Calculated properties

We ran DFT-r2SCAN on the (100) facet of HfTiNi<sub>2</sub> in P2<sub>1</sub>/m (4.7 Å film) (remark: doubtful) and found that its DOS near E<sub>F</sub> (about ±0.2 eV) is 0.866 states/eV per atom.
When the (001) facet of Fe<sub>5</sub>Al<sub>6</sub> in Immm (5.9 Å film) is calculated with DFT-PBEsol, the DOS near E<sub>F</sub> (about ±0.2 eV) is 0.730 states/eV per atom, the spin polarization ratio near the Fermi energy is -19.31 % and the maximum site-projected spin moment is 2.113 μ_B.
We ran DFT (LDA) on the (11-20) surface of SrMgPd2 in R-3m (9.0 Å film) (remark: doubtful) and found that its DOS near E<sub>F</sub> (about ±0.2 eV) is 0.393 states/eV per atom.
We ran MGGAC on the (001) surface of bct Sn in I4/mmm (6.7 Å film) (remark: doubtful) and found that its DOS near E<sub>F</sub> (about ±0.2 eV) is 0.381 states/eV per atom.
We ran DFT (LDA) on the (101) facet of PtPd<sub>2</sub>Al in I4/mcm (4.4 Å film) and found that its DOS near E<sub>F</sub> (about ±0.2 eV) is 0.834 states/eV per atom.
We ran DFT-r2SCAN on NiPtBi<sub>2</sub> in P-3m1 and found that its DOS near E<sub>F</sub> (about ±0.2 eV) is 0.534 states/eV per atom and its average v<sub>F</sub> is 7.564 10⁵ m/s.
We ran DFT-r2SCAN on Mn<sub>4</sub>Fe<sub>2</sub>PtNi<sub>3</sub> in P4mm (remark: doubtful: it relaxed to a cell whose proportions differ from the given one's by over 8%) and found that its DOS near E<sub>F</sub> (about ±0.2 eV) is 0.621 states/eV per atom, its spin polarization ratio near the Fermi energy is -56.09 %, its G<sub>Hill</sub> is 73.94 GPa, its E<sub>VRH</sub> is 190.5 GPa, its elastic tensor component C<sub>11</sub> is 255.8 GPa and its elastic tensor component C<sub>12</sub> is 79.42 GPa.
We ran DFT-PBEsol on a (110) surface slab of Cr<sub>3</sub>Pd<sub>2</sub> (about 8 Å thick, with Ta for the outermost Cr) and found that its DOS near E<sub>F</sub> (about ±0.2 eV) is 1.122 states/eV per atom, its spin polarization ratio near the Fermi energy is -4.81 % and its maximum site-projected spin moment is 0.458 μ_B.
When the (100) facet of Ru<sub>3</sub>Ga<sub>2</sub>Al in Cmmm (6.3 Å film) is calculated with AM05, the DOS near E<sub>F</sub> (about ±0.2 eV) is 1.032 states/eV per atom.
We ran DFT-PBEsol on Ta<sub>5</sub>Rh<sub>4</sub>Pd in P4/mmm and found that its DOS near E<sub>F</sub> (about ±0.2 eV) is 0.741 states/eV per atom.
When a (0001) surface slab of Co<sub>3</sub>Pd (about 8 Å thick, with Cu for the outermost Pd) is calculated with PBEsol+SOC, the DOS near E<sub>F</sub> (about ±0.2 eV) is 0.867 states/eV per atom, the maximum site-projected spin moment is 1.787 μ_B and the largest absolute orbital contribution to an atom's magnetic moment is 0.093 μ_B.
We ran DFT-r2SCAN on ZnInF<sub>6</sub> in R-3 and found that its DOS near E<sub>F</sub> (about ±0.2 eV) is 0.856 states/eV per atom.